According to r2SCAN+SOC, molybdenum sesquioxide (Mo2O3) (R-3c, rhombohedral) (+1.5% [11-20] uniaxial strain) has an electronic density of states near the Fermi level (within about 0.2 eV) of 0.142 states/eV per atom, a strain energy per atom of 2.231 meV/atom and a uniaxial stress (tension positive) of 4.539 GPa.
According to r2SCAN, RuCo2Ni2 (R-3m, rhombohedral) (+0.8% (0001) biaxial strain) (remark: without LO-TO splitting) has an ω_max(Γ) of 286 cm^-1.
According to r2SCAN, Ni2AlSi2 (P-3m1, trigonal) has a mass density of 5.324 g/cm^3, an average nearest-neighbor distance ⟨d_NN⟩ of 2.280 Å, a lattice constant a of 3.936 Å, a lattice parameter c of 4.663 Å and an average of the 11 shortest interatomic distances from the Ni site of 2.502 Å.
At the PBEsol level, ScTiPt2 (P4/mmm, tetragonal) shows a lowest ω_opt(Γ) (< 0 if imaginary) of 71.87 cm^-1.
At the LDA level, Ag4Zn2Ge (Cmmm, orthorhombic) shows an electronic density of states near the Fermi level (within about 0.2 eV) of 0.192 states/eV per atom.
According to HSE06, NaRhTe2 (R-3m) has a mean atomic volume of 25.2 A^3/atom.
According to SevenNet-l3i5 (machine-learned potential), Mn3Mg2STe4 (R3m, rhombohedral) (remark: not the ground state) has a G_H of 13.31 GPa, a Hill Young's modulus E_H of 35.87 GPa, a single-crystal elastic constant C11 of 58.91 GPa, a single-crystal elastic constant C12 of 31.61 GPa, a single-crystal elastic constant C13 of 25.43 GPa and a single-crystal elastic constant C33 of 70.21 GPa.
According to PBEsol, Cs2SrCaBr6 (Fm-3m, cubic) has a compression modulus of 21 GPa.
At the r2SCAN level, BaFeO3 (Pm-3m, cubic) shows a lowest ω_opt(Γ) (< 0 if imaginary) of 63.85 cm^-1.
According to r2SCAN, YPdRhGe2 (I-4m2, tetragonal) has a phonon-limited basal-plane resistivity at 300 K of 49.65 μΩ·cm, a c-axis electron-phonon resistivity at 300 K of 20.50 μΩ·cm, a λ_ep of 0.378 and an electron mean free path at 300 K of 7.117 nm.
At the HSE12 level, Mn2FeSi3 (Cmmm, orthorhombic) shows an electronic density of states near the Fermi level (within about 0.4 eV) of 0.252 states/eV per atom, a spin polarization P close to the Fermi level of -5.57 % and a maximum atom-resolved spin moment of 3.062 μB.
According to r2SCAN+D3(BJ), Sn4S6TeSe (P3m1, trigonal) has a mass density of 4.867 g/cm^3, an average nearest-neighbor distance ⟨d_NN⟩ of 2.618 Å, a lattice constant a of 7.469 Å, a lattice parameter c of 6.172 Å, an average bond length from Se to its 3 closest atoms of 2.685 Å and an average bond length from Te to its 3 closest atoms of 2.853 Å.